Computed values

Cd5 S4 Se1 in I4̄, #82, (100)-oriented surface, 13.9 Å thin film; DFT-HSE06; E_vac − E_VBM: 6.40 eV
Ge2 K2 O7 Pb2 in P3̄, #147, (101̄0)-oriented surface, 15.0 Å thin film; DFT-r2SCAN; E_vac − E_VBM: 4.97 eV
2H delafossite copper aluminum dioxide, (101̄0)-oriented surface, 9.9 Å thin film; N12-SX; E_vac − E_VBM: 5.21 eV
O4 Si1 Sn1 in Cmmm, #65, (010)-oriented surface, 9.7 Å thin film; DFT-PBEsol; E_vac − E_VBM: 7.04 eV
ZrF4 in P21/c, (001) surface, 15.3 Å film; DFT-HSE06; E_vac − E_VBM: 11.60 eV
F4 Tl2 Zn1 in I4/mmm, #139, (100)-oriented surface, 8.2 Å thin film; EV93; E_vac − E_VBM: 5.79 eV
SiTe in Cmc21, sheet, 1 layer; rVV10; E_vac − E_VBM: 4.49 eV
Au1 Co1 F6, ultrathin sheet; HSEsol; E_vac − E_VBM: 10.34 eV
Br5 Cs1 Rb4 in I4/mmm, #139, (110)-oriented surface, 13.9 Å thin film; optB88-vdW; E_vac − E_VBM: 5.89 eV
F1 La2 N1 Se1 in C2/m, #12, (110)-oriented surface, 15.1 Å thin film; DFT-HSE06; E_vac − E_VBM: 4.91 eV
H1 K1 Pd1 in Cmcm, #63, (100)-oriented surface, 13.6 Å thin film; DFT-PBEsol; E_vac − E_VBM: 3.11 eV
MgCN2 in Pnma, (010) surface, 6.5 Å film; DFT-HSE06; E_vac − E_VBM: 6.56 eV
cadmium germanium nitride (CdGeN₂) in I4̄2d, #122, (110)-oriented surface, 3.5 Å thin film; DFT-HSE06; E_vac − E_VBM: 5.94 eV
Fr1 H3 K2 in P3̄m1, #164, (112̄0)-oriented surface, 4.1 Å thin film; mTASK; E_vac − E_VBM: 3.69 eV
Al1 Ga1 P2 in R3̄m, #166, (112̄0)-oriented surface, 9.6 Å thin film; DFT (LDA); E_vac − E_VBM: 5.34 eV
Cs2 H4 Pd1 in P4₂/mnm, #136, (100)-oriented surface, 9.2 Å thin film; DFT-HSE06; E_vac − E_VBM: 4.88 eV
Cl3 Li2 Tl1, slab model of the (010) surface, slab thickness of about 8 Å, surface indexed in the ordered cell; DFT (LDA); E_vac − E_VBM: 6.37 eV
As1 Cl1 Se1 in C2/m, #12, ultrathin sheet, 1 layer thick; HSE06+D3; E_vac − E_VBM: 6.49 eV
Cd4 Hg1 S2 Se3 in R3m, #160, (112̄0)-oriented surface, 8.5 Å thin film; DFT-r2SCAN; E_vac − E_VBM: 5.96 eV
Al2 Se5 in C2/m, #12, ultrathin sheet, 4-layer; N12-SX; E_vac − E_VBM: 5.75 eV
dithallium carbonate (Tl₂CO₃) in C2/m, #12, (001)-oriented surface, 6.4 Å thin film; DFT-PBEsol; E_vac − E_VBM: 5.42 eV
Mg1 O3 Zn2 in P3̄m1, #164, (101̄0)-oriented surface, 5.2 Å thin film; DFT-HSE06; E_vac − E_VBM: 5.89 eV
zircon scandium orthovanadate, (110)-oriented surface, 7.2 Å thin film; DFT-PBEsol; E_vac − E_VBM: 7.70 eV
TiSn4Se10, sheet; DFT (LDA); E_vac − E_VBM: 5.87 eV
Cs1 F2 Tl1 in C2/m, #12, (010)-oriented surface, 8.3 Å thin film; mTASK; E_vac − E_VBM: 5.29 eV
Ba2V2O7 in C2/m, (110) surface, 18.5 Å film; DFT-HSE06; E_vac − E_VBM: 6.66 eV
Mo2 Se4 Te2 W1 in Cm, #8, ultrathin sheet, 1 layer thick; N12-SX (remark: doubtful); E_vac − E_VBM: 5.59 eV
Bi2 Sb4 Se3 Te6 in Cm, #8, ultrathin sheet, 2-layer; TM (remark: doubtful); E_vac − E_VBM: 5.01 eV
Br2 Cl4 Pt1 Tl2 in I4/mmm, #139, (101)-oriented surface, 17.1 Å thin film; DFT-HSE06; E_vac − E_VBM: 7.39 eV
Ba1 S4 Ti1 in C2/c, #15, (110)-oriented surface, 12.7 Å thin film; MGGAC; E_vac − E_VBM: 5.28 eV
Cd3 S4 Se2 Zn3 in C2, #5, (100)-oriented surface, 12.1 Å thin film; EV93; E_vac − E_VBM: 5.61 eV
caesium magnesium bromide (CsMgBr₃) in P6₃/mmc, #194, (101̄0)-oriented surface, 6.5 Å thin film; LAK; E_vac − E_VBM: 6.16 eV